At the ωB97M-V//ωB97X-D3(BJ) level, gaseous TiI2 (name: titanium diiodide) (remark: a ground state's spin is unsure) shows a ΔE for anion relaxation from the neutral equilibrium structure of -0.21 eV.

According to vdW-DF2, AlMe2Cl adsorbed on Pt(111), with a quarter layer of O in fcc hollows (2×2) (coverage 0.94 per nm², reacted: split into AlCH3Cl (on O and Pt) and CH3 (on O), 1 Al-C bond opened) (remark: not checked against measurements; counts from the monomer, though the vapour can be largely dimers; other products may be lower) has an energy of reactive adsorption from the gas phase, negative for exothermic adsorption of -2.59 eV.

At the r2SCAN+rVV10 level, a 5-atom Ni cluster on Ru(0001) (unreacted with the surface) (remark: this method missed its lab check; the program warned about an electronic state) shows an energy of the heaped or upright form less the flat-lying form of 1.27 eV.

At the HSE06 + Boltzmann transport with a constant relaxation time level, L12 TiPt$_{3}$ (relaxed using the r2SCAN functional) (remark: the same calculation in r2SCAN missed its lab check on Hall coefficients for a constant mean free path; the mean Hall coefficient's sign depends on the scattering that is assumed; may not be converged) shows a weak-field ordinary Hall coefficient at 295 K of 9.51 ×10⁻¹⁰ m³/C.

According to PBEsol, the band of the skeletal bend at CH bonded to two C and Hf (mixed with the bend of CH bonded to two C and Hf; skeletal bend at Hf bonded to five C, N and two O; 2 modes per cell) at the reacting site after the step O-H* + O-Hf(C5H5)(NMe2)2* → (O)2Hf(C5H5)(NMe2)* + HNMe2 (earlier: HfCp(NMe2)3 binds at O-H and loses NMe2 as HNMe2) on a-SiO$_{2}$ with 4.1 surface OH sites per nm² (1.5 nm² supercell) (remark: not checked against measurements; one small patch, and a learned potential made the glass; the product may have lower forms; rough, from few k-points) has an IR intensity per cell summed over both in-plane directions of 8.3 km/mol.

At the HSE06-D3(BJ)//r2SCAN+rVV10 level, the reaction N-GaMe2* + NH2 → N-GaMe(CH2)* + NH3 (hydrogen abstraction by a radical; following N-H* + GaMe3 → N-GaMe2* + CH4; the grafted Ga is bonded to one N and one NH2 of the surface) on GaN(10-10), with one NH2 on each top Ga and one H on each top N (0.99 nm² cell) shows a calculated pre-reaction bandgap of the thin slab with surface states included of 3.57 eV, a vacuum-aligned highest occupied eigenvalue of the initial slab of -5.83 eV, a lowest unoccupied eigenvalue of the slab prior to the step (E$_{vac}$ = 0) of -2.27 eV, a calculated energy gap of the thin slab including surface states at the reaction's saddle point of 2.76 eV, a calculated final-state band gap E$_{g}$ of the thin slab (with surface states, without any gas-phase product) of 3.53 eV and an E$_{HOMO}$ − E$_{vac}$ of the slab after the reaction step with any gaseous product removed of -5.81 eV.

According to harmonic transition-state theory on rev-vdW-DF2, *SiH$_{3}$ → *SiH$_{2}$ + *H over Mo(110) (remark: this method missed its lab check on barriers) has a base-10 logarithm of the forward reaction rate constant in s⁻¹ at 200 °C of 12.1, a base-10 logarithm of the forward reaction rate constant in s⁻¹ at 300 °C of 12.2, a base-10 logarithm of the forward reaction rate constant in s⁻¹ at 400 °C of 12.3 and a lg(k$_{rev}$/s⁻¹) at 300 °C, site-normalised, unit coverages of 8.4.

At the a mean-field microkinetic model on RPBE//rev-vdW-DF2 (worse than guessing on published processes) level, the TiBr$_{4}$/SiH$_{3}$Cl thermal ALD process for TiSi$_{2}$ on Si-terminated TiSi$_{2}$(111) (C54 phase) (doses: 10 Pa for 2 s then 100 Pa for 10 s, with 5 s purges) (remark: this model missed its lab check; depends on steps whose barriers are unknown; some by-products' volatility is assumed; saturation is unsure, as dense layers rebuild the surface; no growth of TiSi2; that may be false, as this functional puts deposition too far uphill) shows a net GPC (Si, 400 °C) of 0.00 atoms/nm² and a net GPC (Ti, 400 °C) of 0.00 atoms/nm².

According to HSE06, a Si dangling bond (backed by two Si and one O) near the interface of HfO2/nitrided SiO2 on Si(001) (0.4 Å into the Si from interface 1, the upper (001) face of Si against SiO2) (remark: one site in one model; this method failed its lab check) has a vertical transition level relative to the Si valence band maximum, q = +1 → 0 of 0.76 eV, a relaxation energy after the vertical transition from charge +1 to 0 of 0.47 eV and a ΔQ (+1/0) of 3.5 amu^½ Å.

At the r2SCAN+rVV10 level, Zn-Zr co-doped wurtzite AlN with 8.33% Zn and 8.33% Zr on the cation sites (film orientation (0001), +2% biaxial strain, Al$_{40}$Zn$_{4}$Zr$_{4}$N$_{48}$ simulation cell, one quasi-random structure) (remark: this method missed its lab check) shows a k_t² of 14.5 %.

At the HSE06 level, self-trapped holes (a peroxide at charge +2) in amorphous InGaZnO4 (cooled at 270 K/ps) (on atoms within a few Å of an O site at the top of the valence band, originally bonded to Ga at 1.86 Å, Zn at 1.93 Å, In at 2.09 Å, Fermi level at the conduction band minimum, against the perfect film) (remark: a learned potential made the glass; not checked against measurements, and a related check on crystals missed; one site in one model) shows a formation energy at charge +2 of 3.65 eV.

According to r2SCAN+rVV10, Si$_\text{i}$ in zinc blende indium monoarsenide has a silicon Bader net charge at a total defect charge of +2 of 0.49 e.

According to PBEsol (partly with r2SCAN force constants) + T-matrix and Boltzmann transport, Al$_\text{Sn}$ in rutile tin(IV) oxide (-1 charge state, 1 × 10²⁰ defects per cm³, excluding scattering by free carriers, isotropic average) (remark: the same calculation in r2SCAN missed its lab check on dopants that give free carriers) has a κ$_{L}$ (300 K, defect mass perturbation only) of 33.4 W/(m K).

According to scalar-relativistic PBE0, a neutral Ar atom interacting with a neutral As atom in vacuum (lowest electronic state found, relative to the separated-atom limit) (remark: not checked against measurements) has a potential energy of interaction with the atoms 1.8 Å apart of 5.186 eV, a potential energy of interaction with the atoms 2 Å apart of 3.019 eV, a potential energy of interaction with the atoms 2.2 Å apart of 2.109 eV, a potential energy of interaction with the atoms 2.4 Å apart of 1.362 eV, a potential energy of interaction with the atoms 2.6 Å apart of 0.747 eV and a potential energy of interaction with the atoms 2.8 Å apart of 0.402 eV.

At the rev-vdW-DF2 level, an ordered monolayer of the alkyne C12H5F17 (R-C≡CH → RCC* + ½ H2, R = 1H,1H,2H,2H-perfluorodecyl) on bare W(110) (2.83 molecules per nm², 1 per cell) (remark: this kind of calculation missed its lab check) shows a monolayer thickness (top atom of the uncoated surface to top atom of the molecules, excluding H) of 11.7 Å.

At the r2SCAN+rVV10 with HSE06 band edges level, Sn$_\text{Se}$ in 2H-tungsten(IV) selenide (P6$_{3}$/mmc) shows a zero-phonon line for electron capture in charge state 0 of 0.85 eV, a relaxation energy for electron capture in charge state 0 of 0.14 eV, an average phonon energy ⟨ħω⟩ for electron trapping at a defect of charge 0 of 18 meV, a HR factor S, lower limit (e⁻ capture, charge state 0) of 7.8, a configuration-coordinate crossing-point barrier for electron capture by the 0 charge state of 0.90 eV and a FWHM at 300 K of the luminescence from electron capture by a centre of charge 0 of 0.20 eV.